crystal  symmetry  case  functional  atomic volume [Å³/atom]
Al₂InLa₂Sb  Imm2, no. 44  -3% (001) biaxial strain  PET-OMat-S (machine-learned potential)  26.4
GeSc₂Se₄  I-4m2, no. 119  -  DFT-PBE  23.8
ordered Na₀.₈Li₀.₂Br  I4/mmm, no. 139  +0.5% uniaxial deformation along [001]  PET-MAD-S 1.6 (machine-learned potential)  25.4
MnFeCo2Ni4  C2/m  -2.4% uniaxial strain along [001]  PET-OMat-S (machine-learned potential)  11.0